Computed values

Crystal & Case & Theory & Remark & O 1s core-level shift (CLS) from the mean O binding energy in the pristine film [eV] \\
\hline
amorphous InGaZnO4 of low density (5.53 g/cm³) & O atom (of a hydroxyl; neighbours Zn at 1.96 Å (which has 5 O), In at 2.14 Å (5 O); H at 0.987 Å; 0.99 Å from the defect) at interstitial H (charge -1; as a hydroxyl; nearest metals Zn at 2.3 Å, In at 2.6 Å, Zn at 2.9 Å, In at 2.9 Å and Ga at 2.9 Å) & HSE06 ΔSCF on r2SCAN geometries & a learned potential made the glass; metals trap two of the electrons, and in HSE06 such forms are almost never as stable as charge +1; without the cell's charged background, about 0.2 eV higher per unit of positive charge & 0.67 \\